First-principles data

Crystal  Symmetry  System  Method  Remark  Result
gaseous FeI(CO)  -  name: carbonyliodoiron  binary-encounter-Bethe (BEB) theory on Hartree-Fock orbitals with an ωB97M-V threshold  not checked against measurements; Hartree-Fock's electronic state may differ from DFT's  electron-impact ionisation rate coefficient for Maxwellian electrons at kT = 2 eV 4.9e-16 m³/s; electron-impact ionisation rate coefficient for Maxwellian electrons at kT = 3 eV 3.4e-15 m³/s; electron-impact ionisation rate coefficient for Maxwellian electrons at kT = 5 eV 1.9e-14 m³/s; electron-impact ionisation rate coefficient for Maxwellian electrons at kT = 10 eV 8.6e-14 m³/s
amorphous mixed oxide of indium, gallium and zinc in the atomic proportions 3:1:1  -  O atom (bonded to 1 In, 1 Ga and 1 Zn; 3.91 Å from the defect) at an O vacancy holding one H (charge +1; as H on metal; the missing O was bonded to 3 In; nearest metals In at 2.1 Å, In at 2.1 Å, In at 2.1 Å, Ga at 3.5 Å and In at 3.8 Å)  HSE06 on r2SCAN geometries  such values missed their lab check; a learned potential made the glass  nuclear quadrupole coupling constant C_Q of ¹⁷O 4.19 MHz
Ge in place of one Mo atom 5.0 Å below the Si-terminated tetragonal MoSi2(112) surface  -  -  rev-vdW-DF2  this method missed its lab check on pure metals  ΔE<sub>sub</sub> (Ge from Ge(s), Mo to Mo(s)) 4.39 eV
carborundum (SiC)  P6<sub>3</sub>mc  primary knock-on silicon atom, 4H polytype, on one of the polytype's inequivalent sites, bonded to 4 C, 192-atom cell at 0 K, kicked along [-0.2 -0.8 1 0.35], 54° from pointing at a bonded neighbour, on a line that passes 0.7 Å from the Si atom 4.3 Å ahead, one trajectory after a recoil of 67.5 eV  RPBE on r2SCAN geometries  not checked against measurements  total formation energy of the relaxed residual defects 16.25 eV
amorphous Ga2O3  -  Ga atom (neighbours O at 1.87, 1.88, 1.95 and 2.01 Å; H at 2.12 Å; nearest metal Ga at 2.63 Å; 1.9 Å from the defect) at an O vacancy holding one H (charge 0; as H on metal; the missing O was bonded to 3 Ga; nearest metals Ga at 1.7 Å, Ga at 1.9 Å, Ga at 2.1 Å, Ga at 2.8 Å and Ga at 3.1 Å)  HSE06 on r2SCAN geometries  not checked against measurements; a learned potential made the glass; this method's Ga and In couplings were 30 to 70% too small in two measured radicals; the isotropic part lacks core polarization; this form is never the stable one in HSE06  a<sub>iso</sub> for ⁶⁹Ga 1230 MHz; ⁶⁹Ga principal hyperfine coupling (smallest in magnitude) 1193 MHz; intermediate-magnitude principal value of the ⁶⁹Ga hyperfine tensor 1197 MHz; largest-magnitude principal value of the ⁶⁹Ga hyperfine tensor 1301 MHz
amorphous In-Ga-Zn oxide (In:Ga:Zn = 2:3:1)  -  O vacancy holding one H (charge 0; as H on metal; the missing O was bonded to 1 In and 2 Ga; nearest metals Ga at 1.8 Å, Ga at 1.9 Å, In at 2.2 Å, Ga at 3.5 Å and Ga at 3.8 Å)  DFT-HSE06  not checked against measurements; a learned potential made the glass  relative energy E<sub>rel</sub> (zero at the mean of the two neighboring charge states, positive for a never-stable form) 1.31 eV
bixbyite In2O3  Ia-3  Zn on In's site next to interstitial H, charge 0, C1 symmetry, atom: the defect's H, with 1 O as neighbours  DFT-r2SCAN  -  H···O distance to the nearest acceptor that the O–H bond points toward 1.63 Å; R(O···O) to the nearest acceptor faced by the O–H group 2.61 Å; O–H···O bond angle for the closest acceptor that O–H points towards 164 °
HfO<sub>2</sub> on SiO<sub>2</sub> (both amorphous)  -  O atom (bonded to 2 Si at 1.71 to 1.77 Å and 1 Hf at 2.13 Å; 1.5 Å from the defect's centre; 0.7 Å into the amorphous SiO2 from the interface) at an O vacancy (charge +2; 0.3 Å into the amorphous HfO2 from the interface) in a stack  DFT-HSE06  one small model of the interface; includes a wider rearrangement of the stack; atoms move off their sites  IAO-derived net atomic charge q(O) in the ground state -0.87 e